HSE06-D3(BJ)//r²SCAN+rVV10 run on Si(100)-(2×1) with 0.5 ML OH and 0.5 ML H, one of each per dimer, every OH on the same side of the dimer row, reaction O-H* + SiMe3(NMe2) → O-SiMe3* + HNMe2 (first ligand exchange), 1.18 nm² surface cell (remark: r2SCAN+rVV10 missed its lab check on barriers) finished: activation barrier relative to the adsorbed state = 0.60 eV, relative energy of the transition state (zero = separated reactants) = -0.25 eV, reverse activation energy from the adsorbed products = 1.11 eV, overall energy barrier including desorption (largest rise from any state to a later one) = 0.60 eV
ωB97M-V//r²SCAN+rVV10 run on amorphous SiO2 with 4.1 OH per nm², etch step (*O)3SiF + HF(g) → (*O)2SiF2 + *OH (HF breaking the Si-O back bond), at a site where one Si atom starts bonded to F at 1.58, O at 1.60, O at 1.61, O at 1.63 Å, 1.45 nm² cell (remark: r2SCAN+rVV10 missed its lab check on barriers; one patch of a glass that a learned potential made; one site of one small amorphous model; the reference surface relaxed to a lower form; the surface is metastable, as it has a lower form) finished: activation barrier relative to the adsorbed state = 1.32 eV, apparent activation barrier relative to the separated reactants = 0.88 eV, reverse activation energy = 2.21 eV
optB88-vdW//r²SCAN+rVV10 run on clean TiN(100) surface, reaction MoOCl4 → MoOCl3* + Cl* at a full inhibitor layer of butylphosphonic acid (bound by BuPO3H2 → PC4H10O3* + ½ H2; 5.6 per nm²), less one molecule per cell,, 1.78 nm² supercell (remark: not checked against measurements; from a constrained structure, not a true saddle; its electronic state is in doubt; the adsorbed precursor is ionized, so this holds only at about one per cell) finished: activation energy from the adsorbed state = 0.70 eV
HSE06-D3(BJ)//r²SCAN+rVV10 run on Si0.5Ge0.5(100)-(2×1), with one H on each dimer atom, reaction Si-H* + Ru(tmm)(CO)3 → Si-Ru(CO)3(tmm·H)* (Ru(tmm)(CO)3 = tricarbonyl(trimethylenemethane)ruthenium), 1.22 nm² cell (remark: r2SCAN+rVV10 missed its lab check on barriers; from a constrained structure, not a true saddle; one random arrangement of the alloy) finished: activation energy from the adsorbed state = 1.68 eV, ΔETS (vs. separated reactants) = 1.14 eV
ωB97M-V//r²SCAN+rVV10 run on β-Si3N4(0001) with 6.0 OH and 6.0 NH per nm², carrying the product of Mo(CO)6 → Mo(CO)5* + CO, reaction Mo(CO)5* + H2 → Mo(CO)4(H2)* + CO, 1.50 nm² supercell (remark: not checked against measurements; the ligand could probably leave far faster unaided; the slab has a lower form) finished: activation energy from the adsorbed state = 1.04 eV, ΔETS (vs. separated reactants) = 0.94 eV
rev-vdW-DF2//r²SCAN+rVV10 run on clean AlN(10-10), reaction NH3(g) → NH2* + H* (dissociative adsorption; NH2 goes to the Al atom and H to the N atom) at two bonded surface atoms (bare Al and bare N), 1.23 nm² cell (remark: r2SCAN+rVV10 missed its lab check on barriers) finished: activation barrier relative to the adsorbed state = 0.76 eV, relative energy of the transition state (zero = separated reactants) = -1.06 eV, reverse activation energy = 1.27 eV